Simulation summary

Task: estimate the DFT-r2SCAN result for Ge (space group Fd3̄m, #227) (constant hydrostatic P = 4 GPa, tension ∥ [111], other σij relaxed, σ and ε referenced to the state under P alone).
Answer: deformation enthalpy at 1% elongation 1.2 meV atom⁻¹, deformation enthalpy at 2.5% elongation 7.1 meV atom⁻¹, deformation enthalpy at 5% elongation 27.7 meV atom⁻¹, deformation enthalpy at 7.5% elongation 60.0 meV atom⁻¹, deformation enthalpy at 10% elongation 102.2 meV atom⁻¹ and deformation enthalpy at 12.5% elongation 152.2 meV atom⁻¹

Q: What does RPBE//rev-vdW-DF2 give for HN(CH3)2 adsorbed on Mo(321) (remark: the same calculation in rev-vdW-DF2 missed its lab check)?
A: The ΔE_ads (negative for stable adsorption) is -0.70 eV and the formation energy w.r.t. CH₄(g) + NH₃(g) + H₂(g) is 1.49 eV.

Q: What does LAK give for LuPtP (space group P6̄m2, #187) (DFT-r2SCAN optimised crystal structure) (remark: the lattice has imaginary phonons at 295 K in one or more functionals)?
A: The average Fermi velocity is 7.19 ×10⁵ m/s.

Task: estimate the ωB97M-V/SMD//B3LYP-D4 result for the aqueous cleavage of the Si-O bond of Si(OH)2-O in the ring Si(OH)2O(SiH2O)4 (a cluster model of SiO2) by OH⁻ (3 extra explicit H2O, [etchant] = 1 M, associative pathway) (remark: this method missed its lab check).
Answer: Gibbs energy change ΔG for forming the prereaction complex from the separated reactants at 25 °C -27.4 kJ/mol, activation free energy ΔG‡ from the isolated reactants to TS1 at 25 °C (H transfer with formation of the Si-O bond) 34.1 kJ/mol, Gibbs free energy of the intermediate (adduct) relative to the separated reactants at 25 °C -8.5 kJ/mol, ΔG(isolated reactants → transition state 2) for cleavage of the Si–O bond at 25 °C 17.1 kJ/mol and ΔGPC relative to isolated reactants (T = 25 °C) -29.3 kJ/mol

Q: What does DFT-PBEsol give for interstitial B at the Σ7 (321)[-111] symmetric tilt grain boundary in bcc W (one boron atom for every 0.38 nm² of grain boundary, elongated normal to it at 0 K with transverse dimensions constrained, 60-site bicrystal of least width 5.5 Å, boundaries separated by 13 Å, strain based on the clean bicrystal's length, positive values tensile) (remark: not fully relaxed)?
A: The normal stress at 16.5% elongation is 25.2 GPa and the normal stress at 18% elongation is 25.8 GPa.

Task: estimate the DFT-PBEsol result for the band of the antisymmetric C-H stretch of CH3 bonded to C (2 modes per cell) at the reacting site after the step O-H* + ZnEt2 → O-ZnEt* + C2H6 on hydroxylated monoclinic HfO2(-111), with 2.3 terminal OH and 2.3 bridging OH per nm² (1.3 nm² cell) (remark: such values missed their lab check in r2SCAN+rVV10; the product may have lower forms).
Answer: harmonic freq. (intensity-weighted avg.) 2976 cm⁻¹

Q: What does RPBE//rev-vdW-DF2 give for cyclo[C(C(CH)(CH₂))CCHC(CH₂)CHCH] adsorbate on the (101̄5) surface of ruthenium (remark: the same calculation in rev-vdW-DF2 missed its lab check)?
A: The formation energy referenced to gas-phase CH₄ and H₂ is 11.30 eV.

Q: What does ωB97M-V//r2SCAN+rVV10 give for the etch reaction AlF3(s) + Hacnac(g) → AlF2(acnac)(g) + HF(g) (acnac = 4-iminopent-2-en-2-olate) of bulk AlF3 (space group R-3c) (remark: only r2SCAN+rVV10 has a lab check's verdict)?
A: The overall reaction energy, normalized per atom removed is 2.18 eV.